AlLiGe2Si5As2 (C2/m) was studied in DFT-r2SCAN, where its magnetization M equals 0.00 Bohr magnetons per atom.
Within DFT-r2SCAN, Mo3TiN (P4/nmm) is found to have a magnetization M of 0.00 Bohr magnetons per atom.
Within r2SCAN+rVV10, Ga7AsN8 (Cmc2_1) is found to have a magnetization M of 0.00 Bohr magnetons per atom.
Mn3VDy4B16 (Pm) was studied in DFT-r2SCAN (remark: 4f moments left out; the magnetic order is undecided), where its magnetization M equals 0.00 Bohr magnetons per atom.
Within DFT-r2SCAN, Hf2LiS4 (Fd-3m) is found to have a magnetization M of 0.00 Bohr magnetons per atom.
Within DFT-r2SCAN, ScY2Rb3Se3S3 (C2/m) is found to have a magnetization M of 0.00 Bohr magnetons per atom.
Within DFT-r2SCAN, ordered Sr2MgW0.6Mo0.4O6 (I4/m) is found to have a magnetization M of 0.00 Bohr magnetons per atom.
Within r2SCAN+rVV10, SbP (R3m) is found to have a magnetization M of 0.00 Bohr magnetons per atom.
Within r2SCAN+U, bismuth nickel oxide (P2_1/m) is found to have a magnetization M of 0.00 Bohr magnetons per atom.
Within r2SCAN+rVV10, Mo2Ti (P-3m1) is found to have a magnetization M of 0.00 Bohr magnetons per atom.
Ga8Mg2Ba3Li2N12 (Cm) was studied in DFT-r2SCAN, where its magnetization M equals 0.00 Bohr magnetons per atom.
ordered Fe7Ga0.5Al0.5 (Cmmm) was studied in DFT-r2SCAN, where its magnetization M equals 2.25 Bohr magnetons per atom.
MgMnO2 (R-3m) was studied in r2SCAN+U, where its magnetization M equals 0.00 Bohr magnetons per atom.
Zr3C2Cl2 (P-3m1) was studied in DFT-r2SCAN, where its magnetization M equals 0.00 Bohr magnetons per atom.
Within DFT-r2SCAN, MoHfC2 (P4/mmm) is found to have a magnetization M of 0.00 Bohr magnetons per atom.
Within DFT-r2SCAN, ReTb2C2 (Pnma) (remark: 4f moments left out) is found to have a magnetization M of 0.00 Bohr magnetons per atom.
Within DFT-r2SCAN, FeMn5As4 (I222) is found to have a magnetization M of 0.00 Bohr magnetons per atom.
ordered K0.5Na0.5NiO2 (C2/m) was studied in DFT-HSE06 (remark: the magnetic order is undecided), where its magnetization M equals 0.00 Bohr magnetons per atom.
Be2As2O7 (Pmn2_1) was studied in DFT-HSE06, where its magnetization M equals 0.00 Bohr magnetons per atom.
Ca3SrBa3 (R3) was studied in DFT-r2SCAN, where its magnetization M equals 0.00 Bohr magnetons per atom.
Sm3Ni6Sb5 (Pmmn) was studied in r2SCAN+rVV10 (remark: 4f moments left out), where its magnetization M equals 0.00 Bohr magnetons per atom.
ThCr2Si2-type Co2RbSe2 was studied in DFT-r2SCAN, where its magnetization M equals 0.00 Bohr magnetons per atom.
Y2LaCa (R-3m) was studied in DFT-r2SCAN (remark: the magnetic order is undecided), where its magnetization M equals 0.11 Bohr magnetons per atom.
Within r2SCAN+rVV10, cadmium diarsenide (Aea2) is found to have a magnetization M of 0.00 Bohr magnetons per atom.